Computed values

## wurtzite AlN co-doped with Ca (16.7% of cation sites) and Hf (16.7% of cation sites), (0001) film at -1% biaxial strain, one quasi-random Al32Ca8Hf8N48 cell, uniform polarization reversal through the layered hexagonal structure
HSE06 on r2SCAN+rVV10 geometries results
remark: not checked against measurements
switching barrier: 380.2 meV per formula unit